DFT results

Mg6Ga2N [Fm-3m] by optPBE-vdW => average volume per atom 18.0 Å³ per atom
C2CdGaV4 [P-6m2, No. 187] by PET-OMAD-S (machine-learned potential) => average volume per atom 12.2 Å³ per atom